First-principles data

Calculations on LaPd2Sn (R-3m) with PBEsol yield a cell volume per atom of 21.6 Å³/atom.
Calculations on hexagonal Ti6Si2P (P-62m) with PBEsol yield a ρ(300 K) of 28.6 μΩ·cm.
Calculations on Cs2TlVSe4 (I-42m) (-1.5% uniaxial strain along [110]) with r2SCAN yield a lowest optical-branch frequency at the BZ center (negative for an imaginary mode) of 30.26 1/cm.
Calculations on cubic Sn6SiO8 (F-43m) with PBEsol yield an arithmetic mean of the Voigt and Reuss shear moduli of 21.29 GPa, a VRH-averaged elastic modulus E of 54.71 GPa, an elastic stiffness c11 of 61.54 GPa, an elastic stiffness c12 of 32.87 GPa and an elastic stiffness c44 of 27.75 GPa.